Simulation summary

Q: What does r2SCAN+rVV10 give for a single Cu adatom on monolayer MoTe2?
A: The d(ad–Te), shortest, most stable site is 2.47 Å, the vertical distance above the outermost atom of the clean surface, at the minimum-energy site is 1.22 Å, the net atomic charge from Bader analysis at the most stable site is 0.14 e and the abs(ms) of the adatom from Hirshfeld partitioning, lowest-energy adsorption site is 0.21 μB.